Calculated properties

tetragonal Ca2 Cl7 Rb3 in I4/mmm | diffusion Monte Carlo on cohesion (with LDA's fixed nodes, against r²SCAN) | DMC correction to the cohesive energy: 0.04 eV atom⁻¹
CaAlSiO4F in C2/c | diffusion Monte Carlo on cohesion (with LDA's fixed nodes, against r²SCAN) | DMC correction to the cohesive energy: -0.02 eV atom⁻¹
monoclinic As3 Be2 P1 Si2 in C2, (001)-oriented surface | r²SCAN | surface energy: 1.09 J/m2
rhombohedral Bi2 Mg1 Te4 in R-3m | HSE | computed band gap E_g: 1.18 eV
Sm4Pt3Zn in Pmm2 | r²SCAN | incompressibility: 90 GPa
orthorhombic Cu2 Mg1 S3 Se1 Si1 in Pmn2_1 | DD-r²SCANH with spin-orbit coupling | computed band gap E_g: 3.11 eV
orthorhombic Cd2 Se3 Zn1 in Imm2 | r²SCAN | incompressibility: 55 GPa
tetragonal Ca1 Rh1 Zn3 in P4/nmm | r²SCAN | volume per atom: 19.0 Å³ per atom
Mn8Si2B3 in Pmmn | r²SCAN+DMFT at 600 K with a fixed double counting | magnetic-ion share of the DMFT DOS at the gap edge where that share is smaller (0 if gapless or if a wide band sets the gap): 0.00 %
InTeS in P21/c | evGW0 | computed band gap E_g: 0.78 eV
trigonal As1 Li1 O6 Te1 in P312, (0001)-oriented surface | r²SCAN | IP: 7.91 eV
ABW-type RbAlSiO4 | HSE | computed band gap E_g: 6.25 eV